## F-43m ZnTe(100) on P-3m1 SrMg2As2(10-11)
r2SCAN+rVV10 results
work of separation: 0.713 J/m²
shortest distance across: 2.42 Å
interface dipole: 1.23 eV

## film of hexagonal TaSi₂(0001) on fcc Al(100), coincidence cell 4
r2SCAN+rVV10 results
work of separation: 3.00 J/m²
shortest distance across: 2.46 Å
contact potential: 0.00533 eV

## film of A15 Nb₃Te(111) on fcc Al(111)
r2SCAN+rVV10 results
work of separation: 3.20 J/m²
shortest distance across: 2.70 Å
contact potential: -0.488 eV

## film of cubic SrZrO₃(100) on cubic InP(100), coincidence cell 2
r2SCAN+rVV10 results
work of separation: 1.28 J/m²
shortest distance across: 2.11 Å
interface dipole: -0.659 eV